Calculations on Ca7CuZn8O16 [No. 31] with r²SCANh yield a heat of formation of -2.22 eV per atom. With r2SCAN, we obtain for Ag3Au5In [No. 12] a magnetic moment of 0.00 μB/atom. Calculations on the TiMnAl(112) surface [No. 74] with r2SCAN yield a surface energy per unit area of 1.85 J/m^2. With r2SCAN, we obtain for TiPdSi [Pnma] a K_0 of 179 GPa. Calculations on Ac4Ga2PN5 [No. 15] with HSE06 yield a computed bandgap energy of 1.84 eV. Calculations on Zn2Ga2S5 [No. 1] with r2SCAN yield a density ρ of 3.81 g/cm3. With the study of a defect (r²SCAN, against HSE06's band edges), we obtain for a Cu_i center in ordered Hf0.75Ti0.25O2 [No. 2] a defect formation energy for a midgap Fermi level, minimized over the allowed atomic chemical potentials of 1.73 eV and a formation energy of interstitial Cu at mid-gap, referenced to elemental Cu of 1.73 eV. Calculations on triclinic CuWO4 with r²SCAN+U yield a shear elastic modulus of 58 GPa and a Young's modulus of 149 GPa. Calculations on RuPdSi2 [Pmma] with PBEsol yield a V/N of 13.1 Å³/atom. With r2SCAN, we obtain for PdPtBi2 [No. 164] a heat of formation of -0.29 eV per atom. Calculations on AlNb3O6 [No. 182] with r2SCAN yield a density ρ of 6.08 g/cm3 and a cohesive energy of 6.70 eV per atom. With r2SCAN, we obtain for Cu2VO4 [I41/amd] a magnetic moment of 0.14 μB/atom. With r²SCAN+rVV10, we obtain for ordered Ge0.25Si0.75C [No. 186] a heat of formation of -0.15 eV per atom. With r2SCAN, we obtain for Pd5Pt4Bi [I4/mmm] (remark: the magnetic order is undecided) a maximum on-site magnetic moment of 0.42 μ_B, a magnetisation μ_0M of 0.09 T, a Fermi-level spin polarization magnitude of 7 % and a magnetic energy difference ΔE = E_other − E_FM (lowest-energy other order) of 0.0 meV per magnetic atom. With PBEsol, we obtain for the (101) surface of CaCu3Ga [I4mm] a surface energy per unit area of 0.98 J/m^2. With r²SCAN+rVV10, we obtain for CuAlSi2P4 [No. 82] a density ρ of 3.06 g/cm3, a decomposition energy ΔE_d (compound minus competing phases) of -9 meV per atom and a cohesive energy of 4.36 eV per atom.